{"compound": "ordered GeS0.625Se0.125Te0.25", "space_group": "P2/m, No. 10", "method": "MACE-MPA-0 (machine-learned potential)", "lowest optical phonon frequency at Γ (imaginary shown as negative) [1/cm]": -105.9}
{"compound": "TiScO3", "space_group": "Pm-3m", "method": "PBEsol", "lowest optical phonon frequency at Γ (imaginary shown as negative) [1/cm]": -201.5}
{"compound": "Sc4SbS3", "space_group": "Pmm2", "method": "PBEsol", "lowest optical phonon frequency at Γ (imaginary shown as negative) [1/cm]": 107.6}
{"compound": "Cu8AgAu", "space_group": "P2/m", "method": "SevenNet-0 (machine-learned potential)", "lowest optical phonon frequency at Γ (imaginary shown as negative) [1/cm]": 43.11}